DFT results

Calculations on the transition state for diffusion of B into the Al-terminated γ-TiAl(110) surface (indices of the four-atom cell, 1.5 B atoms/nm², between its most stable site up to 2.15 Å deep and that 2.15 to 5 Å deep) with rev-vdW-DF2 (remark: a whole plane shifted sideways, so it may depend on the slab's size) yield a vibrational wavenumber of B in the frozen host (lower of two modes normal to the path) of 448 cm-1 and a B local vibrational mode (LVM) frequency, higher of two normal to the migration path, host frozen of 820 cm-1.

Calculations on a regular Si-Si bond with added OH near the interface of SiO2 on Si0.75Ge0.25(001) strained to Si (d_int = 1.6 Å (in Si0.75Ge0.25, from interface #1)) with DFT (r2SCAN) (remark: one site in one model; shallow levels aren't counted; a lower structure may be missing) yield a lowest-energy charge state over the entire Si0.75Ge0.25 bandgap of 1 e.

Calculations on a normal Si-N bond near the interface of a nitrided SiO2 layer on the polar faces of 4H-SiC (1.2 Å into the 4H-SiC from interface 2, the C face, (000-1), of 4H-SiC against nitrided SiO2, total charge 0, reaction: among the atoms of Si-N + H2O, a step that breaks O-H and forms N-H and Si-O) with DFT (r2SCAN) (remark: one path at one site in one model; not checked against measurements) yield an energy difference between final and initial states, E_f − E_i of 0.14 eV.

Calculations on the vacancy-Si pair (VO–SiHf) in o-HfO2 in Pca21, no. 29 (charge -1, spin 1/2, on the O site with 3 Hf at a mean 2.10 Å, about C1 symmetry, nucleus: Hf with 6 O at 2.00 to 2.29 Å, 3.28 Å from the atom with the most spin) with PBEsol on HSE06 geometries (remark: the electron may be partly the host's own) yield a spin density integrated over the atom's Voronoi cell of 0.074 electrons.